Calculated properties

Within mBEEF, V_W^{×} (site 1 of 2) in hP16-tungsten triboride (supercell size: 48 atoms) is found to have a near-Fermi-level density of states (DOS, window half-width ≈ 0.4 eV) of 0.254 states/eV per atom.

Cu substituting for Ru in RuN2 (Pnnm) (1 in 8) was studied in HSE12, where its near-Fermi-level density of states (DOS, window half-width ≈ 0.4 eV) equals 0.153 states/eV per atom.

Within MS-PBEl, IrRh5Pt2Al8 (Fmmm) is found to have a near-Fermi-level density of states (DOS, window half-width ≈ 0.4 eV) of 0.286 states/eV per atom.

A neutral Cu interstitial in MoSi2C3 (P63mc) (48-atom cell) was studied in v2-sregTM, where its near-Fermi-level density of states (DOS, window half-width ≈ 0.4 eV) equals 0.336 states/eV per atom.

Within HISS, Cd_Zn (site 1 of 3) in Hg2Zn3Se5 (Cm) (substituted fraction x = 1/9) is found to have a theoretical maximum bandgap in the neighbourhood of the Fermi energy of 1.077 eV and a theoretical energy separation between the highest filled and lowest empty states of 1.077 eV.

A (10-10)-cut slab of Hf2ZnC (approximately 8 Å thick, indexed in the unit cell of the ordered structure) was studied in HSE06 hybrid DFT, where its near-Fermi-level density of states (DOS, window half-width ≈ 0.2 eV) equals 0.514 states/eV per atom.

Within HSE06+D3(BJ), GeSi5C6 (Cm) is found to have a near-Fermi-level density of states (DOS, window half-width ≈ 0.4 eV) of 0.057 states/eV per atom.

the ScGaAl (100) surface (Pnma) (thickness t = 9.9 Å) was studied in DFT-LDA (remark: doubtful: it includes the strain energy of another functional's geometry), where its surface energy equals 1.77 J m⁻².

V_Al^{×} in La2Ru2Al (Immm) (supercell size: 35 atoms) was studied in HSE06 hybrid DFT, where its near-Fermi-level density of states (DOS, window half-width ≈ 0.4 eV) equals 0.452 states/eV per atom.

Within DFT-LDA, the (11-20) surface of LaIrZn (P-6m2) (10.8 Å film) (remark: doubtful: it includes the strain energy of another functional's geometry) is found to have a surface energy of 1.31 J m⁻².

Within r2SCAN+rVV10, a nanosheet of In2SSe2 (C2/m) (2 monolayers) is found to have an electron effective mass m* of 0.18 m_e.

Within HSE06 hybrid DFT, the YRu2CP (100) surface (Cmcm) (thickness t = 3.7 Å) is found to have a theoretical band gap Eg of 0.00 eV.